Compound & Symmetry & System & Method & Remark & Substitution energy [eV] \\
\hline
ThCdNAs & R-3m, #166 & P$_{\mathrm{N}}$ defect, 1 in every 8 substituted & PBEsol & - & 2.15 \\
In$_{2}$Ga$_{3}$As$_{4}$Sb & F222, #22 & Mg$_{\mathrm{In}}$ defect, 1 in every 6 substituted & HSE06 & - & -0.12 \\
Bi$_{2}$SSeI$_{2}$ & - & Te$_{\mathrm{I}}$ defect (site 2 of 2) in a sheet, 1 in every 12 substituted & PBEsol & - & 1.84 \\
gadolinium indium oxide GdInO$_{3}$ & P6$_{3}$cm, #185 & Mn$_{\mathrm{In}}$ defect, 1 in every 6 substituted & r²SCAN & - & -0.71 \\
L12 Fe$_{3}$Ga & - & Pd$_{\mathrm{Fe}}$ defect, 1 in every 24 substituted & HSE06 & doubtful: it includes the strain energy of another functional's geometry & -0.90 \\
TaWMoP3 & R3 & V substituting for W, 1 in 4 & HSE06 & - & -0.97 \\
ordered TaAs$_{1.5}$P$_{0.5}$ & C2/m, #12 & Pb$_{\mathrm{As}}$ defect (8-fold site), 1 in every 18 substituted & PBEsol & - & 2.32 \\
nickel silicide NiSi & Pmmn, #59 & Mg$_{\mathrm{Ni}}$ defect, 1 in every 16 substituted & MACE-MPA-0 (machine-learned potential) & doubtful: it relaxed to a cell whose proportions differ from the given one's by over 8% & 2.11 \\
manganese rhodium phosphide MnRhP & P-62m, #189 & Cl$_{\mathrm{P}}$ defect (next to 3 Mn and 6 Rh), 1 in every 9 substituted & r²SCAN & - & 3.05 \\
MgZn2-type ScTc$_{2}$ & - & Zr$_{\mathrm{Sc}}$ defect, 1 in every 12 substituted & SCAN+rVV10 & doubtful: it includes the strain energy of another functional's geometry & -0.16 \\
Sn2GeTe4 & P-1 & Bi substituting for Sn, 1 in 10 & HSE06 & - & 0.04 \\
D022 NbPd$_{3}$ & I4/mmm, #139 & Re$_{\mathrm{Nb}}$ defect, 1 in every 9 substituted & r²SCAN & - & 2.49 \\